{"formula": "BiAsSe3", "sg": "C2/m", "xc": "r²SCAN+D4", "mass per unit volume [g/cm^3]": 6.35, "energy above the lowest-energy combination of other phases [meV atom⁻¹]": 43}
{"formula": "TlLi2CsSiO4", "sg": "Ima2, No. 46", "xc": "PBEsol", "volume per atom [A^3/atom]": 15}
{"formula": "Cr5MgS8", "sg": "I-4m2, No. 119", "xc": "r2SCAN", "volume per atom [A^3/atom]": 18}
{"formula": "Na16Si7O20(O2)2", "sg": "P1", "xc": "HSE06", "magnetic moment per atom [μB per atom]": 0.0}
{"formula": "SnSr2Se4", "sg": "Ama2, No. 40", "xc": "r²SCAN+rVV10", "theoretical electronic band gap [eV]": 2.4}
{"formula": "cubic Fe2CuO4", "sg": "Fd-3m, No. 227", "xc": "r2SCAN", "mass per unit volume [g/cm^3]": 5.42, "energy above the lowest-energy combination of other phases [meV atom⁻¹]": 115, "cohesive energy per atom [eV/atom]": 4.82, "measured": "density = 5.42 g/cm³ (cubic spinel, 298 K, X-ray density)"}
{"formula": "Ba2Ta7O8NS", "sg": "P4/nmm", "xc": "r2SCAN", "magnetic moment per atom [μB per atom]": 0.0}
{"formula": "W5Mo11", "sg": "Pm", "case": "(110) surface", "xc": "BEEF-vdW, on RPBE's structures", "BEEF-vdW adsorption energy of CO [eV]": -1.84}
{"formula": "InNi2Th2", "sg": "Cmmm, No. 65", "xc": "r2SCAN", "incompressibility [GPa]": 95}
{"formula": "ScSi", "sg": "Cmcm, No. 63", "xc": "r2SCAN", "G-modulus [GPa]": 74, "Young modulus [GPa]": 180}
{"formula": "(111)-oriented Ta2C surface", "sg": "Cmce, No. 64", "xc": "r2SCAN", "E_surf [J m⁻²]": 3.0}
{"formula": "AlInO3", "sg": "P6_3/mmc, No. 194", "xc": "r2SCAN", "ε_∞ (r2SCAN)": 3.63}
{"formula": "(112)-oriented TlAu6Pd surface", "sg": "I4/mmm, No. 139", "xc": "r2SCAN", "E_surf [J m⁻²]": 0.8}
{"formula": "Ru2O5", "sg": "P4_2/mnm, No. 136", "xc": "r²SCANh", "band gap calculated with the r2SCANh hybrid functional [eV]": 1.25}
{"formula": "W3B", "sg": "Cmcm", "case": "dilute Cu solute", "xc": "r2SCAN", "solution energy of Cu [eV]": 1.05, "solution energy of Cu at the solubility limit [eV]": 1.05, "V(cell with one Cu solute) − V(pristine cell) [Å³]": -3.7, "enthalpy of solution at saturation relative to that from the pure element [eV]": 0.00}
{"formula": "VHgLiO4", "sg": "Imma, No. 74", "xc": "r²SCAN+U", "magnetic moment per atom [μB per atom]": 0.0}